DFT results

Within r2SCAN, SrMgAuSiGe (space group C2221) is found to have an average volume per atom of 21.1 Å3/atom. Within r2SCAN, tetragonal TiIr2Cu (space group I4/mmm) is found to have an average volume per atom of 13.8 Å3/atom. Within mBEEF, cubic ScCdPt4 (space group F-43m) is found to have an average volume per atom of 16.8 Å3/atom. rhombohedral zirconium disulfide (space group R-3m) (biaxially strained by -1% in the (0001) plane) was studied in r2SCAN+D3(BJ), where its average volume per atom equals 22.6 Å3/atom. trigonal TaVCSe2 (space group P3m1) was studied in r2SCAN+rVV10, where its average volume per atom equals 16.2 Å3/atom. α-nitrogen (N) (P = 1 GPa) was studied in r2SCAN+D4, where its average volume per atom equals 18.0 Å3/atom. Zr4RuPd (space group P4/mmm) was studied in r2SCAN+rVV10, where its average volume per atom equals 19.3 Å3/atom. Within MS1, tetragonal CaIr2SiGe (space group I4mm) (biaxially strained by +2% in the (100) plane) is found to have an average volume per atom of 17.6 Å3/atom.